crystal  symmetry  case  theory  result
Nb₄O₈Sr₃Te  P2₁/m  -  HSE06  calculated band gap E_g 1.83 eV
PoO2  Pbca  -  r2SCAN  total magnetic moment per atom 0.00 μB per atom
Cs2TlP7  Cm  (010) surface  r²SCAN+rVV10  E_surf 0.22 J/m^2
iron nickel boride (Fe₃Ni₃B₂)  P2₁  (10-1)-oriented surface  r2SCAN  workfunction 4.74 eV
GeHfIr₃RhSb₃Ti₃  R3m  -  r2SCAN  incompressibility 165 GPa
calcium zinc telluride (Ca₄Zn₂Te₃)  P-3m1  -  vdW-DF-cx  D_calc 4.42 g/cc; formation energy with respect to competing phases 71 meV per atom; total density of states (TDOS) at E_F 0.39 per eV per atom
In₂MgN₂₂P₁₂  Pm  -  HSE06  calculated band gap E_g 2.31 eV
cesium indium telluride (CsIn₅Te₈)  I-4m2  temperature: 300  Boltzmann equation in PET-MAD, on a structure that the potential relaxed and DFT didn't  coherence fraction κ_C/κ_L at 300 K (MLIP, BTE) 14.05 %; four-phonon scattering fraction for heat-carrying phonons at 300 K (BTE, MLIP) 20.1 %; MFP below which phonons contribute 50% of κ_lat at 300 K (ML potential, BTE) 17.9 nm; a-axis lattice thermal conductivity at 300 K (BTE, machine-learned potential) 0.52 W/(m K); lattice thermal conductivity κ_b at 300 K from BTE calculations with an ML potential 0.52 W/(m K); c-axis phonon thermal conductivity κ_ph at T = 300 K (Boltzmann transport equation, MLFF) 0.72 W/(m K)
ruthenium osmium germanide (RuOs₃Ge₄)  R3  -  HSE06  calculated minimum direct band gap 0.88 eV
NASICON-type MnO₂₄P₆Ti₄  -  -  r2SCAN  elastic shear modulus 58 GPa; E-modulus 149 GPa
sodium bismuth niobium oxide (Na₂BiNbO₆)  P2₁/c  -  HSE06  formation energy -1.80 eV atom⁻¹
barium hafnium tantalum oxide (Ba₂HfTaO₆)  Fm-3m  -  r²SCAN+rVV10  formation energy -3.46 eV atom⁻¹
CsGaGe₄Sb₄Sn₂₄  F-43m  -  HSE06  volume per atom 36.9 A^3/atom
Al₂Ca₄Ge₂O₁₂  P1  (1-10)-oriented surface  r²SCAN+rVV10  E_surf 1.33 J/m^2
YScTi  P63/mmc  -  r2SCAN  formation energy 0.18 eV atom⁻¹
Ge₅N₈Zn₂  Cmc2₁  -  HSE06  calculated band gap E_g 2.97 eV
Ba₂CrKNbO₉Re  P6₃/mmc  -  r2SCAN  volume per atom 13.0 A^3/atom
potassium gallium telluride (KGaTe₂)  C2/c  -  r²SCAN+rVV10  calculated band gap E_g 1.65 eV
Zn2Sb3As  P21/c  -  r2SCAN  elastic shear modulus 26 GPa; E-modulus 67 GPa
As₂KPZn₄  P4/mmm  -  DD-r²SCANH with spin-orbit coupling  calculated band gap E_g 0.69 eV
As₇Cd₄CeLiMgSr₃  R3m  -  PBEsol  volume per atom 24.7 A^3/atom
Se₆Si₂SnZr  R3  -  r²SCAN+rVV10  D_calc 4.72 g/cc; formation energy with respect to competing phases 30 meV per atom; cohesive energy of the solid 4.29 eV atom⁻¹
Ta₂CoNi₄ intermetallic  C2/m  gap: HSE06, wavelength: 365, period: 100, width: 30, height: 150  PBEsol, with independent particles  film RI at 365 nm 3.19; k_film(365 nm) 3.66
niobium selenide (Nb₃Se₂)  I4/mmm  -  vdW-DF-cx  formation energy -0.63 eV atom⁻¹